| Crystal | Space group | Case | Method | Remark | Result | lab value |
|---|---|---|---|---|---|---|
| HfZr2N3 (10-10) | P-3m1 | 11.1 Å thick layer | r2SCAN+SOC | - | work function 3.80 eV | - |
| CaV2O6 (110) | C2/m | 13.7 Å thick layer | LDA | - | ionization potential 7.66 eV | - |
| CoSn2 | - | (101) film, about 8 Å thick, with Bi for the outermost Sn | LDA | - | density of states within about 0.2 eV of the Fermi level 0.833 states/eV per atom | - |
| NiAs-type SnCu (10-10) | P6_3/mmc | 3.6 Å thick layer | PBEsol | - | work function 4.35 eV | - |
| Al2NP (11-20) | R3m | 5.2 Å thick layer | PBEsol | - | surface energy 0.88 J/m² | - |
| zincblende AlP (110) | F-43m | 11.6 Å thick layer | r²SCAN | doubtful: it includes the strain energy of another functional's geometry | surface energy 1.05 J/m² | - |
| Cu2GaAlO4 | P-3m1 | neutral O vacancy (V(O)) (next to 3 Al and 1 Cu), 32-atom simulation cell | PBEsol | - | mean outward shift of the defect site's first shell of neighbours -0.100 Å; largest shift of a host atom 0.383 Å | - |
| Co2ZrSi2 (100) | I4/mmm | 5.6 Å thick layer | revPBE | doubtful: it includes the strain energy of another functional's geometry | surface energy 2.41 J/m² | - |
| YSc5N6 (010) | Cmmm | 13.6 Å thick layer | r²SCAN | - | mean distance to the nearest neighbour 2.228 Å; distance between the film's outermost nuclei 11.55 Å; shortest distance between two atoms 2.185 Å | - |
| M'-LuTaO4 | P2/c | (010) surface, 5.4 Å film | r²SCAN | - | ionization potential 8.09 eV | - |
| 4H-SnS2 | P63mc | sheet, 1 layer | PBE0@PBE | - | electron affinity 4.59 eV | SnS2 (P-3m1): electron affinity = 4.16 eV (single crystal, 300 K, slight surface contamination, possible band bending, XPS and IPES) |
| Cd2SSe (100) | Pmn2_1 | 8.4 Å thick layer | HSE06@PBE | - | theoretical band gap 2.32 eV | - |